At the r2SCAN+SOC level, a (11-20)-oriented slab of ThHg₂ (thickness of about 7 Å, with substitution of the outermost Hg by Cd) shows an E_vac − EF of 3.98 eV. According to LDA, the B33 ZrNi(010) surface (Cmcm, No. 63) (19.7 Å thick film) has an E_vac − EF of 3.85 eV. At the rSCAN level, the Li₂CuGe(110) surface (F-43m, No. 216) (8.5 Å thick film) shows an E_vac − EF of 4.10 eV. According to PBEsol, the LaAuAl₃(100) surface (I4mm, No. 107) (8.7 Å thick film) has an E_vac − EF of 4.08 eV. At the LDA level, a 2D form of SnCuO₂ (P4mm, No. 99) (4-layer stack) (remark: doubtful: the k-mesh, or the interpolation on it, may be too coarse) shows an E_vac − EF of 5.17 eV. At the PBEsol level, the VNiSi(110) surface (F-43m, No. 216) (3.8 Å thick film) shows an E_vac − EF of 4.55 eV. According to PBE, the rock-salt scandium mononitride(110) surface (4.7 Å thick film) has an E_vac − EF of 3.26 eV. According to PBEsol, the B1 titanium monocarbide(110) surface (9.1 Å thick film) has an E_vac − EF of 3.86 eV. As measured, the (110) surface of TiC (Fm-3m) has a work function of 3.7 eV ((110) face).